First-principles data

Task: estimate the r2SCAN+U result for Mn6O12Ti (P-1, triclinic).
Answer: Mn–O nearest-neighbor distance 1.87 angstrom and Ti–O nearest-neighbor distance 1.88 angstrom

Q: What does r²SCAN give for AgHf4S8 (F-43m, cubic)?
A: The Ag–S nearest-neighbor distance is 2.46 angstrom and the Hf–S nearest-neighbor distance is 2.54 angstrom.

Q: What does r2SCAN+U give for RbSr2PuO5 (Immm)?
A: The Pu–O nearest-neighbor distance is 2.13 angstrom, the Sr–O nearest-neighbor distance is 2.42 angstrom and the Rb–O nearest-neighbor distance is 3.17 angstrom.

Q: What does r²SCAN give for Ag2AuCu2Zn2 (C2/m, monoclinic)?
A: The Cu–Zn nearest-neighbor distance is 2.55 angstrom, the Ag–Zn nearest-neighbor distance is 2.66 angstrom and the Au–Zn nearest-neighbor distance is 2.71 angstrom.

Task: estimate the r²SCAN result for Ag2Pt3Se8 (C2/m, monoclinic).
Answer: Pt–Se nearest-neighbor distance 2.49 angstrom and Ag–Se nearest-neighbor distance 2.65 angstrom

Q: What does r2SCAN+rVV10 give for CsI4KRb2 (P2/m, monoclinic)?
A: The Rb–I nearest-neighbor distance is 3.59 angstrom, the K–I nearest-neighbor distance is 3.61 angstrom and the Cs–I nearest-neighbor distance is 3.74 angstrom.

Q: What does r²SCAN give for BaSrCa2Ni (P4/mmm)?
A: The Ca–Ni nearest-neighbor distance is 2.89 angstrom, the Sr–Ni nearest-neighbor distance is 2.97 angstrom and the Ba–Sr nearest-neighbor distance is 4.09 angstrom.

Task: estimate the r2SCAN+rVV10 result for K2ScTbTe4 (P2/m, monoclinic).
Answer: Sc–Te nearest-neighbor distance 2.98 angstrom, Tb–Te nearest-neighbor distance 3.08 angstrom and K–Te nearest-neighbor distance 3.42 angstrom

Task: estimate the r²SCAN result for CoLa2NP (P2_1/m, monoclinic).
Answer: Co–N nearest-neighbor distance 1.87 angstrom, Co–P nearest-neighbor distance 2.28 angstrom and La–N nearest-neighbor distance 2.39 angstrom

Q: What does r²SCAN give for SrPbCdO2Cl2 (Cm)?
A: The Cd–O nearest-neighbor distance is 2.07 angstrom, the Pb–O nearest-neighbor distance is 2.27 angstrom, the Sr–O nearest-neighbor distance is 2.43 angstrom and the Cd–Cl nearest-neighbor distance is 2.81 angstrom.

Q: What does r2SCAN+rVV10 give for Bi2S3Sb2 (R-3m, rhombohedral)?
A: The Bi–S nearest-neighbor distance is 2.75 angstrom and the Sb–Sb nearest-neighbor distance is 2.86 angstrom.

Q: What does r²SCAN give for CuGePZr (P4/nmm, tetragonal)?
A: The Cu–P nearest-neighbor distance is 2.41 angstrom, the Ge–Ge nearest-neighbor distance is 2.57 angstrom and the Zr–P nearest-neighbor distance is 2.74 angstrom.

Task: estimate the r2SCAN+U result for KUCl4 (C2/c).
Answer: U–Cl nearest-neighbor distance 2.87 angstrom and K–Cl nearest-neighbor distance 3.20 angstrom

Q: What does r2SCAN+U give for CuF9K3Zn2 (C2/m, monoclinic)?
A: The Cu–F nearest-neighbor distance is 1.90 angstrom, the Zn–F nearest-neighbor distance is 2.00 angstrom and the K–F nearest-neighbor distance is 2.80 angstrom.

Q: What does r²SCAN give for Bi6AmO12 (R-3)?
A: The Am–O nearest-neighbor distance is 2.09 angstrom and the Bi–O nearest-neighbor distance is 2.16 angstrom.

Task: estimate the r²SCAN result for Cu2IrLa2 (C2/m, monoclinic).
Answer: Cu–Cu nearest-neighbor distance 2.42 angstrom, Ir–Cu nearest-neighbor distance 2.56 angstrom and La–Ir nearest-neighbor distance 2.91 angstrom

Task: estimate the r²SCAN result for Co6MoTi (Pmm2, orthorhombic).
Answer: Co–Co nearest-neighbor distance 2.39 angstrom, Ti–Co nearest-neighbor distance 2.50 angstrom and Mo–Co nearest-neighbor distance 2.51 angstrom

Q: What does r2SCAN+U give for K4Np3O12Pa (R-3, rhombohedral)?
A: The Np–O nearest-neighbor distance is 2.01 angstrom, the Pa–O nearest-neighbor distance is 2.17 angstrom and the K–O nearest-neighbor distance is 2.94 angstrom.

Q: What does r2SCAN+rVV10 give for C2H2Cs2N10 (P2_12_12_1, orthorhombic)?
A: The N–H nearest-neighbor distance is 1.02 angstrom, the N–N nearest-neighbor distance is 1.30 angstrom, the C–N nearest-neighbor distance is 1.33 angstrom and the Cs–N nearest-neighbor distance is 3.09 angstrom.

Task: estimate the r²SCAN result for C2CrIn2Ti3 (P3m1, trigonal).
Answer: Cr–C nearest-neighbor distance 2.03 angstrom, Ti–C nearest-neighbor distance 2.11 angstrom, Cr–In nearest-neighbor distance 2.94 angstrom and Ti–In nearest-neighbor distance 3.02 angstrom

Q: What does r²SCAN give for Sc14MgZr (Amm2)?
A: The Sc–Mg nearest-neighbor distance is 3.05 angstrom, the Sc–Sc nearest-neighbor distance is 3.11 angstrom and the Sc–Zr nearest-neighbor distance is 3.13 angstrom.

Task: estimate the r2SCAN+rVV10 result for Cl8Cs4K3Na (R-3m, rhombohedral).
Answer: Na–Cl nearest-neighbor distance 3.00 angstrom, K–Cl nearest-neighbor distance 3.11 angstrom and Cs–Cl nearest-neighbor distance 3.39 angstrom

Q: What does r2SCAN+rVV10 give for C2H14Cl2CuN10O14 (P-1, triclinic)?
A: The Cu–N nearest-neighbor distance is 1.98 angstrom.

Q: What does r²SCAN give for F6PtRbTl (P312, trigonal)?
A: The Pt–F nearest-neighbor distance is 1.95 angstrom, the Tl–F nearest-neighbor distance is 2.72 angstrom and the Rb–F nearest-neighbor distance is 2.87 angstrom.

Task: estimate the r²SCAN result for Ba2CuGa3Pd4 (P-4m2, tetragonal).
Answer: Pd–Ga nearest-neighbor distance 2.55 angstrom, Pd–Cu nearest-neighbor distance 2.60 angstrom and Ba–Cu nearest-neighbor distance 3.40 angstrom

Task: estimate the r2SCAN+U result for SrFeCmO4 (I4mm, tetragonal).
Answer: Fe–O nearest-neighbor distance 1.93 angstrom, minimum Cm–O interatomic distance 2.32 angstrom and Sr–O nearest-neighbor distance 2.36 angstrom

Q: What does r2SCAN+rVV10 give for Cs2KSbCl6 (P21/c)?
A: The Sb–Cl nearest-neighbor distance is 2.65 angstrom, the K–Cl nearest-neighbor distance is 2.99 angstrom and the Cs–Cl nearest-neighbor distance is 3.47 angstrom.

Task: estimate the r2SCAN+rVV10 result for C10H12BN3O2 (Pc, monoclinic).
Answer: B–O nearest-neighbor distance 1.45 angstrom

Task: estimate the r2SCAN+rVV10 result for Br8KLiNp2 (P-1, triclinic).
Answer: Li–Br nearest-neighbor distance 2.69 angstrom, Np–Br nearest-neighbor distance 2.84 angstrom and K–Br nearest-neighbor distance 3.14 angstrom

Task: estimate the r2SCAN+rVV10 result for Bi2CdCs2Yb (P-4m2, tetragonal).
Answer: Cd–Bi nearest-neighbor distance 3.11 angstrom, Yb–Bi nearest-neighbor distance 3.11 angstrom and Cs–Bi nearest-neighbor distance 3.92 angstrom

Q: What does r²SCAN give for Ag2Mg2Zn3 (C2/m, monoclinic)?
A: The Zn–Zn nearest-neighbor distance is 2.51 angstrom, the Ag–Zn nearest-neighbor distance is 2.63 angstrom and the Mg–Ag nearest-neighbor distance is 2.78 angstrom.

Q: What does r2SCAN+U give for CuMg14MnO16 (Pmmm, orthorhombic)?
A: The Mg–O nearest-neighbor distance is 2.06 angstrom, the Mn–O nearest-neighbor distance is 2.07 angstrom and the Cu–O nearest-neighbor distance is 2.10 angstrom.